DFT results

* monoclinic Sr3Ga2As4 (C2/c), at 600 kelvin: r2SCAN+rVV10 lattice thermal conductivity (κ_l) along [100] 0.97 W/(m K), κ_L along b 1.1 W/(m K), c-axis lattice thermal conductivity 0.85 W/(m K)
* ScInS3 (Cmc21), at 600 K: r2SCAN+rVV10 phonon thermal conductivity 2.4 W/(m K), κ_L (isotopically pure) 2.4 W/(m K), polycrystalline lattice thermal conductivity (100 nm grain size) 1.7 W/(m K), phonon thermal diffusivity D_ph 1.4 mm²/s, ρc_v 1.73 MJ/(m³ K), C_v-weighted anharmonic phonon linewidth as % of frequency 4.2